Simulation summary

Ba2Cu3S5 (Cmmm), +1% biaxial strain in the (001) plane
functional: HISS
remark: doubtful: it relaxed to a cell whose proportions differ from the given one's by over 8%
near-Fermi-level density of states (DOS, window half-width ≈ 0.2 eV): 0.095 states/eV per atom
strain-induced change in total energy: 2.109 meV per atom
mean in-plane stress σ_∥ (positive = tensile): 1.353 GPa

tetragonal ordered AlP0.25As0.25Sb0.5 (P-4m2)
functional: r2SCAN
volume per atom: 25.4 Å^3/atom